DFT results

rocksalt MgO/CaO (111) superlattice, sublayers of 2 and 2 cation planes, respectively, stress-free R-3m structure | r2SCAN+rVV10 (remark: not checked against measurements) | effective coordination number of Ca 6 | largest displacement of Ca from its ideal site 0.13 Å | largest displacement of O from its ideal site 0.25 Å